| formula | space group | case | method | remark | result |
|---|---|---|---|---|---|
| Sn2GeSe6 | C2/m, #12 | 2D slab, 2 monolayers | PBEsol+D3 | - | electron affinity χ 5.36 eV |
| AlZn3Y4 | Pmmm, #47 | Zr at the Y position (ZrY) (next to 2 Al and 6 Zn), 1 out of 16 | r²SCAN | - | cell length a 3.559 Å; length of lattice vector b 5.037 Å; cell parameter along the c axis 10.07 Å; ⟨d_NN⟩ (dopant site, 8-fold coordination) 2.958 Å; relative change in volume per atom -1.443 % |
| Ag2CdGeS4 | Pmn21 | Pb substituting for Ge, 1 in 4 | optB88-vdW | doubtful: it includes the strain energy of another functional's geometry | substitution energy 1.12 eV |
| CuCd3Ca4O8 | I4/mmm, #139 | - | PBEsol | - | ΔE_f -1.76 eV atom⁻¹ |
| AlIn2ScN4 | P2/m, #10 | neutral Sc-on-In antisite (ScIn) (site 1 of 2), 32-atom supercell, elemental reference states | mBEEF | doubtful: it includes the strain energy of another functional's geometry | formation enthalpy -4.68 eV |
| NiAs-type titanium monosulphide | - | Cl at the S position (ClS), 1 out of 18 | r²SCAN | - | DOS within ~0.4 eV of E_F 0.619 states/eV per atom |
| Zn5Cd2Te7 | P1, #1 | Hg at the Zn position (HgZn) (site 2 of 5), 1 out of 10 | HSE06 | - | calculated widest DOS gap near the Fermi level E_F 1.723 eV; calculated energy of the lowest unoccupied state relative to the highest occupied state 1.723 eV |
| D023 zirconium trialuminide | - | (100) facet, film thickness 4.0 Å | PET-OMat-S (machine-learned potential) | - | surface energy per unit area 1.57 J/m2 |
| Zn3SeTe2 | Cc, #9 | (010) facet, film thickness 12.6 Å | HSE06 | - | calculated minimum direct band gap 2.430 eV |
| Heusler SnNi2Nb | - | neutral Nb monovacancy (VNb), supercell size: 32 atoms | HISS | doubtful | DOS within ~0.4 eV of E_F 0.294 states/eV per atom |
| PdTa | P4/nmm, #129 | Cd at the Pd position (CdPd), 1 out of 16 | PBEsol | - | substitution energy 1.56 eV |
| Sn7MgO8 | Amm2, #38 | 2D slab, 1 ML | HSE06+D3(BJ) | - | calculated minimum direct band gap 3.540 eV |